Q: What does DFT-PBEsol give for Sb_{Si} (site 1 of 2) in tetragonal LaSi2TaO8 in I-4m2, no. 119 (16.7% Sb doping)?
A: The unit-cell edge length a is 6.922 Å, the cell parameter along the c axis is 6.137 Å, the average distance from the dopant site to its 4 nearest neighbors is 1.955 Å and the per-atom volume change ΔV/V_0 is 4.266 %.

Task: estimate the DFT-PBEsol result for monoclinic Ga2AlN3 in Cm, no. 8.
Answer: unit-cell edge length a 16.40 Å, length of lattice vector b 3.158 Å and cell parameter along the c axis 5.126 Å

Q: What does DFT-PBEsol give for tetragonal Ag3Al4 in I4/mmm, no. 139?
A: The unit-cell edge length a is 2.848 Å and the cell parameter along the c axis is 28.11 Å.

Task: estimate the DFT-PBEsol result for In substituting for Zn in MgZnGe2O6 in R3 (1 in 4).
Answer: unit-cell edge length a 5.020 Å, cell parameter along the c axis 13.97 Å, average distance from the dopant site to its 3 nearest neighbors 2.103 Å and per-atom volume change ΔV/V_0 3.147 %

Task: estimate the DFT-PBE result for N substituting for O (site 1 of 2) in Ga3AlO6 in R3 (16.7% N).
Answer: unit-cell edge length a 5.055 Å, cell parameter along the c axis 13.58 Å, average distance from the dopant site to its 4 nearest neighbors 2.059 Å and per-atom volume change ΔV/V_0 2.319 %

Task: estimate the DFT-PBE result for In_{Si} (site 5 of 5) in trigonal SnSi5C6 in P3m1, no. 156 (sublattice concentration 1/15).
Answer: unit-cell edge length a 3.200 Å, cell parameter along the c axis 15.81 Å, average distance from the dopant site to its 4 nearest neighbors 2.190 Å and per-atom volume change ΔV/V_0 2.342 %

Task: estimate the DFT-r2SCAN result for Sn_{Si} in orthorhombic ordered TaSi0.5Ge0.5 in Pmm2, no. 25 (sublattice concentration 1/8).
Answer: unit-cell edge length a 3.301 Å, length of lattice vector b 4.001 Å, cell parameter along the c axis 5.009 Å, average distance from the dopant site to its 12 nearest neighbors 2.962 Å and per-atom volume change ΔV/V_0 1.383 %

Task: estimate the DFT-PBEsol result for orthorhombic NaBiHf2O6 in Amm2, no. 38.
Answer: unit-cell edge length a 8.189 Å, length of lattice vector b 5.710 Å, cell parameter along the c axis 5.895 Å, ρ 8.254 g/cm³, mean nearest-neighbor separation 2.076 Å and average distance from Na to its 20 nearest neighbors 3.224 Å

Q: What does DFT-PBEsol give for rhombohedral ordered SnSSe0.25Te0.75 in R3m, no. 160?
A: The unit-cell edge length a is 7.647 Å and the cell parameter along the c axis is 19.25 Å.

Task: estimate the DFT-PBEsol result for rhombohedral ordered Sr2Hg0.5Cd0.5Ge in R-3m, no. 166.
Answer: unit-cell edge length a 5.455 Å and cell parameter along the c axis 26.74 Å

Q: What does DFT-r2SCAN give for tetragonal ordered Sn0.25Si0.75 in P-4m2, no. 115?
A: The unit-cell edge length a is 4.031 Å and the cell parameter along the c axis is 5.755 Å.

Task: estimate the DFT-r2SCAN result for a Rb-for-K substitution in cubic perovskite KMgH3 (1 in 8).
Answer: unit-cell edge length a 3.999 Å, average distance from the dopant site to its 12 nearest neighbors 2.855 Å and per-atom volume change ΔV/V_0 1.073 %

Q: What does PBE+D3(BJ) give for Bi substituting for Mo (next to 6 Se) in MoSeS in P-3m1 (25% Bi)?
A: The unit-cell edge length a is 3.218 Å, the cell parameter along the c axis is 26.31 Å, the average distance from the dopant site to its 6 nearest neighbors is 3.056 Å and the per-atom volume change ΔV/V_0 is 6.747 %.

Q: What does DFT-PBEsol give for a (110) thin film of NiAl (~12 Å thick)?
A: The unit-cell edge length a is 2.862 Å, the length of lattice vector b is 4.047 Å, the mean nearest-neighbor separation is 2.448 Å and the geometric thickness (center to center of the outermost atoms) is 10.29 Å.

Q: What does PBE+D3(BJ) give for Mo3ReS6Se2 in Cm?
A: The unit-cell edge length a is 25.06 Å, the length of lattice vector b is 3.159 Å, the cell parameter along the c axis is 5.511 Å and the angle between the a and c axes of the conventional cell is 102.4 °.

Task: estimate the DFT-PBEsol result for trigonal MoCrC2 in P-3m1, no. 164.
Answer: unit-cell edge length a 2.805 Å and cell parameter along the c axis 5.430 Å

Task: estimate the DFT-PBEsol result for Sb substituting for S (next to 2 Sn and 1 Zr) in ZrSn3S8 in R-3m (3.12% Sb).
Answer: unit-cell edge length a 7.356 Å, cell parameter along the c axis 17.97 Å, average distance from the dopant site to its 3 nearest neighbors 2.999 Å and per-atom volume change ΔV/V_0 0.780 %

Q: What does DFT-PBEsol give for orthorhombic ordered Nb0.5Ta0.5 in Cmmm, no. 65?
A: The unit-cell edge length a is 3.272 Å, the length of lattice vector b is 4.648 Å, the cell parameter along the c axis is 4.629 Å, the ρ is 12.92 g/cm³, the mean nearest-neighbor separation is 2.834 Å and the shortest interatomic distance is 2.834 Å.

Q: What does DFT-r2SCAN give for Bi_{Zr} in perovskite BaZrS3 (25% Bi doping)?
A: The unit-cell edge length a is 7.228 Å, the length of lattice vector b is 10.16 Å, the cell parameter along the c axis is 7.050 Å, the average distance from the dopant site to its 6 nearest neighbors is 2.696 Å and the per-atom volume change ΔV/V_0 is 2.918 %.

Task: estimate the DFT-PBEsol result for C substituting for As (site 2 of 6) in InAl3Ga2As6 in P3m1 (16.7% C).
Answer: unit-cell edge length a 3.917 Å, cell parameter along the c axis 19.67 Å, average distance from the dopant site to its 4 nearest neighbors 2.236 Å and per-atom volume change ΔV/V_0 -8.390 %

Task: estimate the DFT-PBE result for Cd_{Au} (site 3 of 3) in monoclinic AgCuAu3Sn3 in Pm, no. 6 (16.7% Cd doping).
Answer: unit-cell edge length a 5.532 Å, length of lattice vector b 4.383 Å, cell parameter along the c axis 7.378 Å, average distance from the dopant site to its 8 nearest neighbors 2.907 Å and per-atom volume change ΔV/V_0 1.628 %

Task: estimate the PBE+D3(BJ) result for I_{Se} (site 2 of 2) in hexagonal W3VS4Se4 in P-6m2, no. 187 (25% I doping).
Answer: unit-cell edge length a 3.230 Å, cell parameter along the c axis 25.06 Å, average distance from the dopant site to its 3 nearest neighbors 2.818 Å and per-atom volume change ΔV/V_0 3.021 %

Q: What does DFT-r2SCAN give for cubic ordered CdTe0.25S0.75 in P-43m, no. 215?
A: The unit-cell edge length a is 6.051 Å.

Q: What does DFT-PBE give for orthorhombic TaW2 in Fmmm, no. 69 (-1.2% biaxial strain in the (001) plane ({110} of the parent cubic lattice))?
A: The unit-cell edge length a is 3.177 Å, the length of lattice vector b is 4.519 Å and the cell parameter along the c axis is 13.78 Å.